DFT results

Task: estimate the r2SCAN result for monoclinic BrF6PbTa (No. 8).
Answer: ΔE_f -2.94 eV atom⁻¹

Q: What does r2SCAN+rVV10 give for Pr3CBr5 (P-1)?
A: The density ρ is 4.98 g/cm³ and the decomposition energy ΔE_d (compound minus competing phases) is -5 meV/atom.

Task: estimate the PBEsol, harmonic result for hexagonal NaP3Rb2Zn3 (No. 189) (element: Na).
Answer: softest optical mode frequency at q = 0 in GGA-PBEsol (negative if unstable) 49 1/cm, ω_max(Γ) (PBEsol, no NAC) 376 1/cm, lowest phonon frequency at cell-doubling q-points (PBEsol, negative if imaginary) 37 1/cm, GGA-PBEsol frequency of the leading phonon instability (negative, 0 if absent) 0 1/cm, ω_max (PBEsol phonons) 376 1/cm and centroid of the PBEsol phonon density of states 158 1/cm

Q: What does r2SCAN+rVV10 give for monoclinic AuBi3Cs4 (No. 5) (nonmagnetic calculation)?
A: The ΔE_f is -0.51 eV atom⁻¹.

Task: estimate the HSE06 result for orthorhombic Na2O3Ti (No. 44).
Answer: static dielectric constant κ 11.9

In the lab, CsF (NaCl structure, Fm-3m) shows a band gap of 9.8 eV.
Task: estimate the r2SCAN result for hexagonal cesium fluoride (No. 194).
Answer: calculated band gap E_g 6.10 eV

Task: estimate the r2SCAN's bands with HSE06's correction to the gap (with spin-orbit coupling) result for Zn2GeS4 (I-4) (temperature: 300, carriers: holes, doping: 19).
Answer: calculated band gap in the presence of spin-orbit coupling 3.08 eV

Q: What does r2SCAN+U fit to orders, Monte Carlo give for rhombohedral CoFeO6Tl2 (No. 146) (transition: Curie)?
A: The Curie temperature T_C by total-energy mapping is 142 K.

Task: estimate the HSE06 result for rhombohedral GaS2Y (No. 166).
Answer: calculated band gap E_g 1.36 eV

Task: estimate the HSE06 result for half-Heusler LiMgSb.
Answer: calculated band gap E_g 1.45 eV

Task: estimate the r2SCAN+rVV10 result for tetragonal In4Sn (No. 114).
Answer: density ρ 7.13 g/cm³, cohesive energy E_c 2.76 eV atom⁻¹ and total density of states (TDOS) at E_F 0.478 per eV per atom

Task: estimate the r2SCAN with independent particles and G0W0's gap, at long wavelengths result for rhombohedral Ge2SeTe (No. 160) (gap: G0W0, wavelength: 1064, thickness: 500).
Answer: independent-particle refractive index in the long-wavelength limit 4.23 and long-wavelength birefringence in the independent-particle approximation 0.988

Q: What does r2SCAN give for orthorhombic BaF2O2Zr (No. 36)?
A: The net magnetization is 0.00 μB/atom.

Q: What does r2SCAN, of the electrons alone, at long wavelengths give for monoclinic BaBiFS2 (No. 11)?
A: The birefringence is 0.818 and the index of refraction is 2.654.

Task: estimate the PBEsol, at 300 K with vibrations result for hexagonal SnZr7 (No. 187).
Answer: vibrationally corrected PBEsol equilibrium volume at 300 K 22.18 Å³/atom

Q: What does r2SCAN+rVV10 give for zircon-type bismuth vanadate?
A: The net magnetization is 0.00 μB/atom.

Task: estimate the r2SCAN with spin-orbit coupling result for hexagonal Hf4SbTe3 (No. 187).
Answer: average spin splitting at the Fermi level (r2SCAN) 89 meV

Q: What does r2SCAN, of the electrons alone, at long wavelengths give for orthorhombic Ba3In2N4 (No. 52)?
A: The index of refraction is 2.590 and the birefringence is 0.149.

Q: What does PBE give for MoBeZn (Imma)?
A: The net magnetization is 0.00 μB/atom.

Task: estimate the r2SCAN+rVV10 result for cubic Cu3Te4Ti (No. 215).
Answer: density ρ 6.18 g/cm³, decomposition energy ΔE_d (compound minus competing phases) 10 meV/atom, cohesive energy E_c 3.79 eV atom⁻¹ and total density of states (TDOS) at E_F 0.86 per eV per atom

Task: estimate the r2SCAN+rVV10 result for trigonal CaLiN2Sc (No. 156) (remark: without LO-TO splitting).
Answer: highest optical phonon frequency at Γ 612 1/cm

Task: estimate the r2SCAN+D4 result for rhombohedral GST (No. 166).
Answer: calculated Kane parameter E_p for the transition across the lowest direct bandgap 5.88 eV and calculated absorption onset offset E_onset − E_g 0.12 eV

Task: estimate the r2SCAN+rVV10 result for rhombohedral cesium lead fluoride (No. 160) (remark: without LO-TO splitting).
Answer: highest optical phonon frequency at Γ 216 1/cm

Q: What does HSE06+D3 give for orthorhombic KLuS3Zn (No. 63)?
A: The decomposition energy ΔE_d (compound minus competing phases) is 41 meV/atom.

Q: What does HSE06 give for ZnSi(BO3)2 (R-3)?
A: The electronic contribution to the dielectric constant is 3.19, the minimum optical phonon frequency at q = 0 is 176 1/cm and the max. Gamma-point phonon frequency (incl. LO/TO splitting) is 1469 1/cm.

Task: estimate the r2SCAN result for trigonal IOsTh (No. 164) (remark: the magnetic order is undecided).
Answer: max. atomic moment 0.14 Bohr magnetons, magnetisation μ_0M 0.02 T, magnitude of the spin polarisation of the Fermi-level density of states 41 % and energy gain of the FM state over the most stable alternative spin configuration 3 meV per magnetic atom

Q: What does HSE06 give for monoclinic AgGe2S4Tm (No. 6) (remark: 4f levels left out)?
A: The calculated band gap E_g is 0.84 eV.

Q: What does r2SCAN+rVV10 give for hexagonal antimony tribromide (No. 193)?
A: The ¹²¹Sb Mössbauer quadrupole coupling is 1.49 mm/s.

Q: What does r2SCAN+rVV10 give for hexagonal C2Lu4PbSb (No. 187) (wavelength: 633, thickness: 10)?
A: The minimum plasma energy over polarizations is 0.53 eV, the reflectivity R(λ = 633 nm) is 54 %, the plasmonic quality factor −ε_1/ε_2 at 633 nm is 0.00, the lightness in CIE L*a*b* colour space is 78, the a* is -2 and the CIE b* is 6.

Q: What does r2SCAN+rVV10 give for BiSeCl (Pnma)?
A: The cell volume per atom is 27.3 Å³/atom.

Q: What does BEEF-vdW give for orthorhombic BiO4Pa (No. 59)?
A: The density ρ is 9.82 g/cm³.

Task: estimate the r2SCAN+rVV10 result for orthorhombic Au2K3Pt (No. 63).
Answer: net magnetization 0.00 μB/atom